| compound | symmetry | system | theory | atomic volume [Å³ per atom] |
|---|---|---|---|---|
| Ti2WNiSi4 | #6 | biaxially strained by -2.4% in the (001) plane | PET-OMat-S (machine-learned potential) | 13.8 |